{"compound": "monoclinic K2CeTbTe4", "space_group": "P2/m, No. 10", "method": "r2SCAN+rVV10", "Ce spin moment magnitude (with SOC, without Tb 4f moments) [μB]": 1.03}